Calculated properties

Within transition-state theory on HSE06-D3(BJ)//r²SCAN+rVV10, the etch step Cl(g) → Cl (on the site's own Si), with the surface's Si-Si and Si-Si (the named bond) parted (the first reaction of Cl• near the Si-Si back bond of (*Si)2SiCl2; once the site has reacted with 1 Cl2) on Si(111) with a full layer of Cl, one on each top Si atom (surface area of 1.15 nm² per cell) (remark: this method missed its lab check on barriers; an adsorbed atom starts beneath the surface; another bond may react more easily; includes the strain of a crowded layer; semilocal DFT tends to lower or remove radicals' barriers; without the halogen atom's spin-orbit coupling) is found to have a log10 of the pseudo-first-order rate constant in s⁻¹ per free site, from the gas at 1 Torr and 25 °C of 1.4, a log10 of the pseudo-first-order rate constant in s⁻¹ per free site, from the gas at 1 Torr and 250 °C of 2.5 and a log10 of the pseudo-first-order rate constant in s⁻¹ per free site, from the gas at 1 Torr and 600 °C of 3.2.